Compound	Space group	Case	Theory	Remark	Result
WC (tungsten carbide)	P-6m2, No. 187	free-standing (10-10) slab, 3.03 nm thick,, 24 atomic layers thick, inequivalent surfaces, C termination on top, current in the [1-210] direction at 300 K	PBEsol + non-self-consistent spin-orbit coupling on rescaled r2SCAN geometries	not checked against measurements; functionals differ widely on its moments	ballistic conductance per unit width G/W 17.1 G₀/nm; ballistic conductance per unit cross-sectional area 0.440 ×10¹⁵ S/m²; bulk-normalized ballistic conductance per area 1.47; relative conductivity σ/σ_bulk (constant-τ approximation, same τ for both) 1.50
(100) surface of β-ZrF₄	-	reaction Zr(CF3COO)2* + 2 F* → Zr vacancy + ZrF2(CF3COO)2(g) at a top Zr atom (originally bonded to 6 F), 1.54 nm^2 surface supercell	RPBE//r2SCAN+rVV10	not checked against measurements	E_des(etch product) 0.41 eV
reaction (Cp)* → cyclo[CCHCHCHCH]* + H* on Si-terminated PtSi(011) (axes b < a < c) precovered with 15.8 Si per nm²	-	cell cross-section 1.58 nm^2	harmonic transition-state theory on rev-vdW-DF2	this method missed its lab check on clean surfaces' barriers; the surface itself rearranges; the layer rearranges into a higher form than its reference, and a lower one may exist; an adsorbed state may be short-lived; the search may have missed a lower arrangement of the layer	log10 k_fwd (s⁻¹) at 200 °C 1.4; log10 k_fwd (s⁻¹) at 300 °C 3.8; log10 k_fwd (s⁻¹) at 400 °C 5.6
clean Ge(100)-p(2×2) with buckled dimers	-	one impact of a neutral 50 eV Ar atom, perpendicular incidence, impact site 0.1 Å from the centre of the largest hollow among the top atoms, path missing Ge (1.6 Å below the top) by 1.88 Å and Ge (3.0 Å below the top) by 0.26 Å, slab temperature 0 K, at the time of peak projectile force	PBEsol on r2SCAN geometries	not checked against measurements; one trajectory, not a mean	potential energy V (zero for the slab at rest with the projectile far away) 31.71 eV
aqueous conversion of [WO2(C3H2O4)2]²⁻ (distorted octahedral, singlet, ligand bound by 4 carboxyl O) to [WO2(C3H2O4)(C3H3O4)(OH)]²⁻ (octahedral, singlet, ligand bound by 3 carboxyl O, protonated at carboxyl O)	-	balanced by liquid water; ligand, in any protonation state: malonate	LC-ωPBE-D3(BJ)/SMD//B3LYP-D4 with no outer waters	not checked against measurements	standard ΔG at 25 °C 19.3 kJ mol⁻¹
cation-anion co-doped m-ZrO₂ (P21/c), Y on 6.25% of cation sites, Cl on 3.12% of anion sites	-	zero external stress, random alloy modelled by one Zr₃₀Y₂O₆₂Cl₂ SQS	HSE06 on r2SCAN+rVV10 geometries	not checked against measurements	highest occupied state relative to that of the ferroelectric Pca2_1 phase (anion alignment) 0.00 eV; CBO with respect to the polar Pca21 phase, aligned at the anions -0.18 eV
As dangling bond (backed by two Ga and one Al) with added SH near the interface of Al2O3 on As-terminated GaAs(001)	-	depth 1.0 Å in GaAs from interface 2, between its lower As-terminated (001) face and Al₂O₃	r²SCAN	one site in one model; the site was built around H, so may be tight; a lower structure may be missing; the passivant also bonds to other atoms; not checked against measurements	SH binding energy (positive = bound), free-radical reference, Fermi level at the top of the GaAs valence band 1.00 eV; ΔEb (positive if bound) vs. free •SH, EF = (E_VBM + E_CBM)/2 of GaAs 1.42 eV; binding energy (positive if bound) relative to a free SH radical, Fermi level at the CBM of GaAs 1.72 eV
2H-WSe2	P63/mmc	Re on W's site next to interstitial H, 2H polytype, at the measured lattice, charge +1, C2v symmetry, local vibrational mode: the 3rd highest of 3	r²SCAN	-	proportion of the vibrational mode's kinetic energy localised on the hydrogen of the defect 0.99; vibration angle of the defect's H atom with respect to the c-axis 0 deg
a-InGaZnO (In:Ga:Zn = 2:1:2)	-	In atom (bonded to 5 O; 3.91 Å from the defect) at an O vacancy holding two H (charge +2; as one H on metal and a hydroxyl; the missing O was bonded to 2 In and 1 Zn; nearest metals In at 1.8 Å, Zn at 2.5 Å, Zn at 2.7 Å, In at 2.8 Å and Zn at 3.2 Å)	r²SCAN	such values missed their lab check, which had only other elements; a learned potential made the glass; the structure isn't a minimum in HSE06; includes a lasting rearrangement of the glass	QCC C_Q for In-115 352 MHz; electric field gradient asymmetry parameter 0.45
monoclinic HfO₂	-	Ta-H pair (Ta_Hf–Hᵢ), net magnetization 1 μB (q = -1), 2 μB (q = -2), metastable geometry for q = -1	HSE	the pair isn't bound at some charges; such values missed their lab check	Franck–Condon shift dFC in charge state -1, from the geometry of charge state -2 0.88 eV; Huang–Rhys factor on the q = -1 potential energy surface, starting from the q = -2 structure 19; effective phonon energy ħΩ in charge state -1, along the -1/-2 configuration coordinate 39 meV; Franck–Condon shift dFC in charge state -2, from the geometry of charge state -1 0.78 eV; Huang–Rhys factor on the q = -2 potential energy surface, starting from the q = -1 structure 17; effective phonon energy ħΩ in charge state -2, along the -1/-2 configuration coordinate 36 meV
3-layer stack of H-MoTe2 in AbA BcB CaC stacking	-	stacking notation starts at the bottom, capitals mark anions	optB86b-vdW	not checked against measurements; sensitive to the choice of valence shells	interlayer binding energy per van der Waals gap 24.83 meV Å⁻²
reaction Al(CH3CH(CH2)CH3)3* → Al(CH3CH(CH2)CH3)2* + CH3CH(CH2)CH3* on Al-terminated RuAl(100) precovered with 1.9 acac per nm²	-	1.61 nm² cell, acac: acetylacetonate	RPBE//rev-vdW-DF2	the barrier may be too high, as the path starts above the reactants' lowest state; only an estimate, as no saddle converged; the reactant is unbound in this method, so this means little	activation barrier relative to the adsorbed reactant 0.71 eV